First-principles data

| Compound | Space group | Case | Functional | Result |
|---|---|---|---|---|
| InGaTe3 | P63/mmc | - | r2SCAN | formation energy from the elements -0.18 eV per atom |
| SnPbSi6 | P-42m | on the lattice of SnGeSi6 | GFN1-xTB (tight binding) | min. optical phonon freq. at Γ (imag. as negative) -39.39 1/cm |